{"formula": "LaCo3O6", "sg": "C2/m", "xc": "hybrid DFT (HSE06)", "theoretical minimum vertical gap between the valence and conduction bands [eV]": 4.17, "theoretical SOC-corrected band gap [eV]": 4.12}
{"formula": "N1 Ta1 Ti3", "sg": "Pm-3m", "xc": "DFT (r2SCAN)", "formation enthalpy [eV per atom]": -0.80}
{"formula": "As2 Se1", "sg": "P-3m1", "xc": "r²SCAN+rVV10", "shear modulus of elasticity [GPa]": 25.2, "modulus of elasticity [GPa]": 62.4, "Poisson's ratio": 0.24, "ρ [g/cm^3]": 5.54, "bulk modulus [GPa]": 28.9, "universal elastic anisotropy index": 3.5}
{"formula": "Ca4 Mg1 Sr3", "sg": "P4/mmm", "xc": "DFT (r2SCAN)", "cell volume per atom [Å3/atom]": 45.0}
{"formula": "HfZn4", "sg": "Imma", "xc": "DFT (r2SCAN)", "11 component of the elastic stiffness tensor in Voigt notation [GPa]": 171, "12 component of the elastic stiffness tensor in Voigt notation [GPa]": 65.8, "13 component of the elastic stiffness tensor in Voigt notation [GPa]": 88.1, "22 component of the elastic stiffness tensor in Voigt notation [GPa]": 188, "23 component of the elastic stiffness tensor in Voigt notation [GPa]": 61.4, "33 component of the elastic stiffness tensor in Voigt notation [GPa]": 175}
{"formula": "Co2 Cs1 O18 P6", "sg": "C2/m", "xc": "r²SCAN+U", "cell volume per atom [Å3/atom]": 14.3}
{"formula": "Y2Pt2Cu", "sg": "Immm", "xc": "DFT (r2SCAN)", "ρλ figure of merit along the worst transport axis [×10⁻¹⁶ Ω m²]": 35.9}
{"formula": "Mo5 W4 Zr1", "sg": "P4/mmm", "xc": "DFT (r2SCAN)", "11 component of the elastic stiffness tensor in Voigt notation [GPa]": 476, "12 component of the elastic stiffness tensor in Voigt notation [GPa]": 155, "13 component of the elastic stiffness tensor in Voigt notation [GPa]": 153, "33 component of the elastic stiffness tensor in Voigt notation [GPa]": 429, "44 component of the elastic stiffness tensor in Voigt notation [GPa]": 103, "66 component of the elastic stiffness tensor in Voigt notation [GPa]": 106}
{"formula": "CrVO2Br2", "sg": "Pmm2", "xc": "r²SCAN+U+rVV10", "Cr 3d PDOS per atom integrated over occupied states": 4.2, "band center ε_3d − E_VBM of occupied Cr states [eV]": -2.94, "V 3d PDOS per atom integrated over occupied states": 3.2, "band center ε_3d − E_VBM of occupied V states [eV]": -2.31, "O 2p PDOS per atom integrated over occupied states": 5.0, "band center ε_2p − E_VBM of occupied O states [eV]": -4.58}
{"formula": "Au1 Fr3 Rb2 Sb2", "sg": "R-3m", "xc": "r²SCAN+rVV10", "theoretical band gap [eV]": 1.15}
{"formula": "Ce1 Cl2 Rb1 Te1", "sg": "Cmcm", "xc": "r²SCAN+rVV10", "net magnetization [μB/atom]": 0.00}
{"formula": "Au2 Pt1 Zn1", "sg": "P4/mmm", "xc": "DFT (r2SCAN)", "interband imaginary permittivity ε″ at 3 eV": 10, "interband imaginary permittivity ε″ at 5 eV": 6.0}
{"formula": "Fe2 Ti3", "sg": "P4/mmm", "xc": "DFT (r2SCAN)", "cell volume per atom [Å3/atom]": 13.5}
{"formula": "Am1 Cu1 Se2", "sg": "P3m1", "xc": "DFT (r2SCAN)", "barycentre of the filled part of the Se 4p band referenced to the Fermi energy [eV]": -2.97}
{"formula": "Ba1 Cu3 F12 Li4", "sg": "Im-3", "xc": "DFT (r2SCAN)", "shear modulus of elasticity [GPa]": 40.8, "modulus of elasticity [GPa]": 102, "Poisson's ratio": 0.25, "ρ [g/cm^3]": 4.54, "bulk modulus [GPa]": 69.6, "universal elastic anisotropy index": 0.08}
{"formula": "Ca1 Cu1 Ni2", "sg": "R3m", "xc": "DFT (r2SCAN)", "volume-normalized absorption cross section of a small nanosphere in water (400–700 nm) [μm²/μm³]": 16, "volume-normalized absorption cross section of a small nanosphere in water (700–1350 nm) [μm²/μm³]": 5.6}
{"formula": "Al1 O6 Sc1 W1", "sg": "P-31c", "xc": "r²SCAN+SOC", "spin-splitting energy ΔE (VB) [meV]": 0.00, "spin-splitting parameter α of the valence band [eV Å]": 0.00, "energy separation of the spin-split conduction bands [meV]": 0.00, "conduction-band spin-splitting coefficient α [eV Å]": 0.00}
{"formula": "C1 Ge1 Sc2 Y1", "sg": "P4/mmm", "xc": "DFT (r2SCAN)", "⟨V_Bader⟩(Y) [Å^3]": 15.5, "⟨V_Bader⟩(Sc) [Å^3]": 12.2, "⟨V_Bader⟩(Ge) [Å^3]": 37.7, "⟨V_Bader⟩(C) [Å^3]": 17.8}
{"formula": "Br3 Ce1 Y1", "sg": "C2/m", "xc": "hybrid DFT (HSE06)", "theoretical minimum vertical gap between the valence and conduction bands [eV]": 1.11}
{"formula": "Ca2FeO4", "sg": "Cmce", "xc": "r²SCAN+U", "ρ [g/cm^3]": 3.98}
{"formula": "Ge1 Rb1 Se3 Y1", "sg": "P2_1/m", "xc": "r²SCAN+rVV10 shifted to the HSE06 gap", "refractive index extrapolated to infinite wavelength": 2.59, "high-frequency dielectric constant": 6.72, "index of refraction at 589 nm": 3.09, "Δn (long-wavelength limit)": 0.488, "refractive-index anisotropy at 589 nm": 1.401, "direct absorption edge (α = 1 μm⁻¹) [eV]": 1.67}
{"formula": "Ag2 Ba1 Mg1", "sg": "Pmmn", "xc": "DFT (r2SCAN)", "shear modulus of elasticity [GPa]": 13.1, "modulus of elasticity [GPa]": 34.7, "Poisson's ratio": 0.32, "ρ [g/cm^3]": 5.44, "bulk modulus [GPa]": 32.1, "universal elastic anisotropy index": 0.29}
{"formula": "Ho1 K3 O6 Pr2", "sg": "C2/m", "xc": "DFT (r2SCAN)", "electron effective mass m* [m_e]": 0.73}
{"formula": "CaSO4·2H2O gypsum", "xc": "r²SCAN+rVV10", "hole effective mass mh* at 17° from [001] [m_e]": 7.3, "mh at 17° to the (100) plane normal [m_e]": 21, "hole effective mass along the b axis [m_e]": 44}